## the reaction MoCp(CO)2* → Mo(CO)2* + (Cp)* on Mo(110) precovered with 11.4 O per nm², 1.75 nm² cell
rev-vdW-DF2 results
remark: the layer has a lower arrangement that the search missed; the barrier may be far too high, as the path may not begin at the reactant's lowest pose; the surface itself rearranges; the layer rearranges into a higher form than its reference, and a lower one may exist; the saddle is mainly another motion than the bond's breaking
Mo-C distance in the transition state (breaking bond): 3.19 Å
magnitude of the transition state's imaginary frequency (rigid slab): 58 cm-1
net Bader charge on the adsorbate in the transition state: 0.21 e
zero-point correction to the forward barrier: -0.02 eV

## the reaction Mo(CO)6* → Mo(CO)5* + CO* on Si-terminated tetragonal MoSi2(112) precovered with 4.8 H per nm², 1.65 nm² cell
rev-vdW-DF2 results
Mo-C distance in the transition state (breaking bond): 2.86 Å
magnitude of the transition state's imaginary frequency (rigid slab): 48 cm-1
net Bader charge on the adsorbate in the transition state: -1.09 e
zero-point correction to the forward barrier: -0.04 eV